Simulation summary

the reaction Ru(chd)(CO)3* + O* → Ru(CO)3* + cyclo[CH(O)CH2CH2CHCHCH]* on Ru(0001), chd: 1,3-cyclohexadiene / RPBE//rev-vdW-DF2 (remark: this method puts whole depositions too far uphill) / reaction energy relative to isolated adsorbed species, without coadsorbate interactions 0.38 eV